Compound	Symmetry	Case	Functional	Remark	Result
Sc8SnSb5	I-4	Pb substituting for Sb (site 1 of 2), 1 in 10	HISS	doubtful: the cells may differ in a second way, such as a distortion that only some of them made, so their differences needn't come from the stated change	near-Fermi-level density of states (DOS, window half-width ≈ 0.4 eV) 0.723 states/eV per atom
Ti₂MoRu	P4/mmm, no. 123	neutral vacant ruthenium site (VRu), cell size N_atoms = 32	r2SCAN meta-GGA	-	near-Fermi-level density of states (DOS, window half-width ≈ 0.4 eV) 0.929 states/eV per atom
alpha-RhBi₂	-	-	DFT (PBEsol)	-	near-Fermi-level density of states (DOS, window half-width ≈ 0.4 eV) 0.356 states/eV per atom
vanadium aluminum carbide MAX phase	-	chlorine on the carbon site (Cl_{C}), substitution level 1/8	HISS	-	near-Fermi-level density of states (DOS, window half-width ≈ 0.4 eV) 0.364 states/eV per atom
gadolinium nickelate	R3̄c, no. 167	titanium on the gadolinium site (TiGd), substitution level 1/8	DFT (PBEsol)	doubtful	near-Fermi-level density of states (DOS, window half-width ≈ 0.4 eV) 0.329 states/eV per atom
MnPd14Cu	P4/mmm	Pt substituting for Pd (site 4 of 5), 1 in 28	r2SCAN meta-GGA	-	near-Fermi-level density of states (DOS, window half-width ≈ 0.4 eV) 1.140 states/eV per atom; spin polarisation of the electronic states near the Fermi level -14.52 %; M_tot per cell 16.18 Bohr magnetons; largest single-site spin moment (m_max) 4.251 Bohr magnetons
Sr2Ag3GaAl4	P-4m2	Zr substituting for Sr, 25% Zr	r2SCAN meta-GGA	-	near-Fermi-level density of states (DOS, window half-width ≈ 0.4 eV) 0.399 states/eV per atom
Ca₃CuN₂O	P4/mmm, no. 123	-	r2SCAN meta-GGA	-	near-Fermi-level density of states (DOS, window half-width ≈ 0.4 eV) 0.447 states/eV per atom
Mg₄Pt₂PdAu	R3̄m, no. 166	copper on the platinum site (CuPt), substitution level 1/8	HSE06 hybrid DFT	-	near-Fermi-level density of states (DOS, window half-width ≈ 0.4 eV) 0.274 states/eV per atom
Mo₃S₃I	R3̄, no. 148	tellurium on the iodine site (TeI), substitution level 1/4	r2SCAN meta-GGA	-	near-Fermi-level density of states (DOS, window half-width ≈ 0.4 eV) 0.590 states/eV per atom
Ti₅Pt	Cmmm, no. 65	-	r2SCAN meta-GGA	-	near-Fermi-level density of states (DOS, window half-width ≈ 0.4 eV) 1.226 states/eV per atom
Hf₃Zn₃N	Fd3̄m, no. 227	tantalum on the hafnium site (TaHf), substitution level 1/12	r2SCAN meta-GGA	-	near-Fermi-level density of states (DOS, window half-width ≈ 0.4 eV) 0.532 states/eV per atom
HfWTi₂O₈	C222, no. 21	-	DFT (PBEsol)	-	near-Fermi-level density of states (DOS, window half-width ≈ 0.4 eV) 0.571 states/eV per atom; spin polarisation of the electronic states near the Fermi level 41.76 %; largest single-site spin moment (m_max) 0.355 Bohr magnetons
Zr₂WMoS₈	Pm, no. 6	-	HSEsol	-	near-Fermi-level density of states (DOS, window half-width ≈ 0.4 eV) 0.352 states/eV per atom
Zr₂TaNb₃N₆	Pm, no. 6	-	r2SCAN meta-GGA	-	near-Fermi-level density of states (DOS, window half-width ≈ 0.4 eV) 0.321 states/eV per atom
Pd₂AsSe	P2₁/c, no. 14	-	TM	-	near-Fermi-level density of states (DOS, window half-width ≈ 0.4 eV) 0.483 states/eV per atom
Pt₂GaSi	P2₁/m, no. 11	neutral gallium interstitial (Gaᵢ), cell size N_atoms = 32	AM05	-	near-Fermi-level density of states (DOS, window half-width ≈ 0.4 eV) 0.222 states/eV per atom
Mo₂RuNi	P4/mmm, no. 123	manganese on the nickel site (MnNi), substitution level 1/8	DFT (PBEsol)	-	near-Fermi-level density of states (DOS, window half-width ≈ 0.4 eV) 0.743 states/eV per atom; spin polarisation of the electronic states near the Fermi level -4.32 %; M_tot per cell 1.498 Bohr magnetons; largest single-site spin moment (m_max) 1.542 Bohr magnetons
TiMo₃N₄	P3m1, no. 156	carbon on the nitrogen site (CN) (site 1 of 8), 4.17% C doping	r2SCAN meta-GGA	-	near-Fermi-level density of states (DOS, window half-width ≈ 0.4 eV) 0.402 states/eV per atom
Co2Ni2InSnSb2	Pmm2	-	PBEsol+SOC	-	near-Fermi-level density of states (DOS, window half-width ≈ 0.4 eV) 0.769 states/eV per atom
Nb₃TiC₂Ge₂	P3m1, no. 156	vanadium on the titanium site, substitution level 1/4	HSE06 hybrid DFT	-	near-Fermi-level density of states (DOS, window half-width ≈ 0.4 eV) 0.340 states/eV per atom
Nb₄AgSnC₂	P6̄m2, no. 187	-	HSE12s	-	near-Fermi-level density of states (DOS, window half-width ≈ 0.4 eV) 0.448 states/eV per atom
NbMo₁₁Al₄	Amm2, no. 38	neutral niobium-on-molybdenum antisite (NbMo) (site 1 of 6), cell size N_atoms = 32	r2SCAN meta-GGA	-	near-Fermi-level density of states (DOS, window half-width ≈ 0.4 eV) 0.387 states/eV per atom
Ir₁₃AuRh₂	C2, no. 5	distant pair	HSE06 hybrid DFT	-	near-Fermi-level density of states (DOS, window half-width ≈ 0.4 eV) 0.686 states/eV per atom
LaYP₂	R3̄m, no. 166	selenium on the phosphorus site (SeP), 25% Se doping	HSE12s	-	near-Fermi-level density of states (DOS, window half-width ≈ 0.4 eV) 0.210 states/eV per atom
Y₂Pd₃CuGa₄	P4̄m2, no. 115	neutral vacant gallium site (VGa) (site 1 of 3), cell size N_atoms = 30	DFT (PBEsol)	-	near-Fermi-level density of states (DOS, window half-width ≈ 0.4 eV) 0.549 states/eV per atom
ZrInSeS	R3m, no. 160	niobium on the zirconium site (NbZr), substitution level 1/7	r2SCAN meta-GGA	-	near-Fermi-level density of states (DOS, window half-width ≈ 0.4 eV) 0.411 states/eV per atom
Sr2NiCuSb2	P-6m2	Al substituting for Ni, 1 in 4	HSE12s	doubtful	near-Fermi-level density of states (DOS, window half-width ≈ 0.4 eV) 0.190 states/eV per atom
TiRh₃In₂	P4/mmm, no. 123	-	r2SCAN meta-GGA	-	near-Fermi-level density of states (DOS, window half-width ≈ 0.4 eV) 0.509 states/eV per atom; shear modulus (VRH average) 64.40 GPa; E_Hill 172.3 GPa; C11 270.3 GPa; C12 114.0 GPa; C13 154.9 GPa
NbRu₃Co₂Al₄	P4mm, no. 99	neutral vacant ruthenium site (VRu) (next to 8 Al, 2 Co and 4 Ru), cell size N_atoms = 40	DFT (PBEsol)	-	near-Fermi-level density of states (DOS, window half-width ≈ 0.4 eV) 0.603 states/eV per atom
beta-CoGa	-	-	MS-PBEl	doubtful: a missing or small moment may come from starting with too little spin, or none	near-Fermi-level density of states (DOS, window half-width ≈ 0.4 eV) 0.580 states/eV per atom
YZr₂Ga₉	P4/mmm, no. 123	-	optB88-vdW	doubtful	near-Fermi-level density of states (DOS, window half-width ≈ 0.4 eV) 0.379 states/eV per atom